DFT results

r²SCAN with HSE06 band edges gives an In vacancy defect (Vac$_{In}$) in Ca$_3$InP$_3$ in Pnma (remark: further charges may be stable) a (3+/+) thermodynamic transition level above the valence band edge of 0.28 eV, a (3+/+) thermodynamic transition level below the conduction band edge of 1.39 eV, a (+/2-) thermodynamic transition level above the valence band edge of 0.65 eV, a (+/2-) thermodynamic transition level below the conduction band edge of 1.03 eV, a (2-/3-) thermodynamic transition level above the valence band edge of 0.69 eV and a (2-/3-) thermodynamic transition level below the conduction band edge of 0.99 eV.
HSE gives substitutional C on the O site (C$_{O}$) in Bi$_{10}$Mo$_3$O$_{24}$ in C2 (site 4c at 0.18 0.14 0.84) (remark: further charges may be stable) a (4+/2+) thermodynamic transition level above the valence band edge of 2.27 eV, a (4+/2+) thermodynamic transition level below the conduction band edge of 1.55 eV, a (2+/2-) thermodynamic transition level above the valence band edge of 2.34 eV and a (2+/2-) thermodynamic transition level below the conduction band edge of 1.47 eV.